spinel LiTi₂O₄
functional: r²SCAN
lowest plasma energy E_p over electric-field directions: 2.18 eV
ratio of the second-largest to the largest principal plasma energy: 1
planar-surface α_s: 76 %
T_vis (daylight, 10 nm thick film): 98 %
plasmonic figure of merit −ε′/ε″ at 633 nm: 0.00
reflectance at 633 nm: 3 %